Simulation summary

r2SCAN+rVV10//rev-vdW-DF2 predicts that the sublimation 1/2 In2(C2H6NO)2(Et)4(s) → InC6H16NO(g) (C2H6NO has SMILES NCC[O-]) (molecular solid, P21/c, 2 f.u. per primitive cell, assumed isostructural with the aluminum analogue) (remark: the same calculation in rev-vdW-DF2 missed its lab check on differences between like compounds) has a static sublimation energy (no vibrations) of 145.4 kJ/mol and a sublimation enthalpy at 298 K of 141.3 kJ/mol.
DFT-HSE06 gives Mg on Zr's site next to Si on Zr's site in monoclinic ZrO2 in P21/c (charge -1, spin 1/2, about C1 symmetry, nucleus: O with 3 Zr at 2.09 to 2.17 Å, 2.71 Å from the atom with the most spin) (remark: this charge is never the stable one) an isotropic ¹⁷O hyperfine coupling a of -7.77 MHz, an axial ¹⁷O hyperfine coupling b (A∥ = a + 2b) of -6.34 MHz, a quadrupole coupling eQVzz/h of ¹⁷O of 1.19 MHz, a field-gradient asymmetry η of 0.83, a net spin on the atom (in its Voronoi cell) of 0.035 electrons and a net s spin on the atom (in its PAW sphere) of 0.001 electrons.
PBEsol ΔSCF on r2SCAN+rVV10 geometries predicts that an N atom (in C4H10N; bonded to 2 C, and to Si of the surface) of reacted Ta(NtBu)(NEt2)3 (split into C12H29N3Ta (on Si) and C4H10N (on Si)) on bare Si(100), with buckled dimers (p(2×2)) (coverage 0.42 per nm²) (remark: its lab check passed, but had no case like this; other products may be lower) has a core-level N 1s binding energy (from the vacuum level of the adsorbate-free surface, calibrated to one measured line) of 402.83 eV.
DFT-r2SCAN predicts that an O atom (bonded to 2 In and 1 Ga; to 3 In and 1 Ga without the defect; 3.33 Å from the defect) at interstitial H (charge -1; as a hydroxyl; nearest metals In at 2.3 Å, In at 2.4 Å, In at 2.7 Å, In at 2.9 Å and In at 2.9 Å) in amorphous In-Ga oxide (In:Ga = 3:1) (remark: such values missed their lab check; a learned potential made the glass; metals trap two of the electrons, and in HSE06 such forms are almost never as stable as charge +1) has a quadrupole coupling C_Q of ¹⁷O of 3.25 MHz and a field-gradient asymmetry η of 0.67.
binary-encounter-Bethe (BEB) theory on G0W0 levels//ωB97X-D3(BJ) predicts that gaseous CrH2 (name: chromium dihydride) (remark: not checked against measurements) has an electron-impact ionization rate coefficient (Maxwellian electrons, kT = 2 eV) of 2.9e-16 m³/s, an electron-impact ionization rate coefficient (Maxwellian electrons, kT = 3 eV) of 2e-15 m³/s, an electron-impact ionization rate coefficient (Maxwellian electrons, kT = 5 eV) of 1.1e-14 m³/s and an electron-impact ionization rate coefficient (Maxwellian electrons, kT = 10 eV) of 4.7e-14 m³/s.
DFT-r2SCAN predicts that an O atom (bonded to 1 In, 2 Ga and 1 Zn; 3.45 Å from the defect) at interstitial H (charge +1; as a hydroxyl; nearest metals Ga at 2.4 Å, In at 2.7 Å, Ga at 3.0 Å, Zn at 3.1 Å and Ga at 3.4 Å) in amorphous multicomponent oxide with In, Ga and Zn cations in a mole ratio of 1:4:1 (remark: not checked against measurements; a learned potential made the glass; without the cell's charged background, about 0.2 eV higher per unit of positive charge; with the core hole its sign may differ) has an initial-state O 1s binding-energy shift (relative to its element's mean in the defect-free film) of 0.03 eV and an initial-state O 1s binding-energy shift (relative to the same atom without the defect) of 0.06 eV.
rev-vdW-DF2 predicts that formation of cyclo[C(CC)CHCHCHCH]* and H* from cyclo[C(CHC)CHCHCHCH]* on the RuAl(110) facet with Al/Ru termination (remark: not checked against measurements) has a reaction energy (each species adsorbed separately) of 0.04 eV.
PBEsol on HSE06 geometries gives vanadium on the yttrium site in bixbyite Y2O3 (defect charge -1, S = 3/2, Y position (6 × O, d_avg = 2.28 Å), ~S6 point symmetry) a net spin on all the O atoms of 0.28 electrons, a net spin on all the V atoms of 2.66 electrons and a net spin on all the Y atoms of 0.07 electrons.
DFT-r2SCAN predicts that Li on Ga's site in zinc-blende GaP in F-43m (charge -2, atom: Ga with 4 P at 2.31 to 2.38 Å, 3.8 Å from the defect) has a Bader charge of Ga (ground state) of 0.79 e and a change in the Bader charge of Ga (from the perfect crystal) of -0.01 e.
rev-vdW-DF2//r2SCAN+rVV10 gives the initially clean α-Al2O3(1-102) surface after adsorption of 0.8 HF molecules per nm² (A = 1.22 nm² per surface cell) a shift of the vacuum level from the unmodified surface (against the potential deep in the slab) of 0.27 eV.
HSE06 at r2SCAN's lattice predicts that a nitrogen–hydrogen defect pair (N_C–H_i) in zinc blende SiC (3C polytype, charge 0, C2v symmetry, local vibrational mode: the 3rd highest of 4) has a harmonic wavenumber of 1383 cm-1.
r2SCAN+rVV10 predicts that the reaction Si-O + HBr → Si-Br + H-O of one molecule with one Si-O bond in Si4O5N2 (amorphous) (d(Si–O) = 1.66 Å at a single typical bond before the molecule adsorbs, attacked Si: 3 O, 1 N, leaving O: 2 Si, 93° to the bond) (remark: a learned potential made the glass) has a Bader charge of the attacked Si of 3.22 e and a Bader charge of the leaving O of -1.62 e.
r2SCAN molecular dynamics gives the recoil ejection of HfS from the surface of reconstructed m-HfO2(001) with S_O substitutions at 11.4 nm⁻², introduced after reconstruction of the bare surface (outward-normal kick to the whole HfS group incl. shared ligands, 2 Hf-O, 4 Hf-S and 2 S-Hf bonds to the surface, Hf 1.36 Å below the highest atom, 1.06 nm² cell, 0 K) (remark: not checked against measurements; it probably has to squeeze past another atom; a weaker kick sends it skimming sideways, and might free it in the end; the threshold for a recoil of one of its atoms alone could be quite different) a threshold recoil energy of 19.0 eV and a ratio of the threshold recoil energy to the frozen-atom removal energy of 1.22.
DFT-r2SCAN predicts that N at the Σ3 (111)[1-10] symmetric tilt grain boundary in bcc Ta (one solute atom per 0.76 nm²) (remark: not checked against measurements; the host has moments that may be an artifact) has a free-surface segregation energy from an interstitial site in bulk Ta (negative if bound) (solute at its most stable site on either fracture surface) of -0.20 eV.
ωB97X-D3(BJ) gives SnCl2 + Al(C2H5)3 → Sn(C2H5)Cl + Al(C2H5)2Cl (gas-phase ligand exchange) a Sn-Cl distance (reacting bond in the first reactant) of 2.35 Å, a Sn-Cl Mayer bond order (reacting bond in the first reactant) of 1.01, a Hirshfeld charge on the Sn in the first reactant of 0.49 e, a Al-C distance (reacting bond in the second reactant) of 1.96 Å, a Al-C Mayer bond order (reacting bond in the second reactant) of 1.03 and a Hirshfeld charge on the Al in the second reactant of 0.57 e.
HISS predicts that a Ge dangling bond (backed by three O) with added NH2 near the interface of GeO2 on Ge(001) (at a depth of 3.6 Å in amorphous GeO2 from interface 2) (remark: one site in one model; the site was built around H, so may be tight; a lower structure may be missing; not checked against measurements) has a binding energy (positive if bound) relative to a free NH2 radical (Fermi level at the VBM of Ge) of 3.62 eV and a binding energy (positive if bound) relative to a free NH2 radical (Fermi level at the CBM of Ge) of 3.71 eV.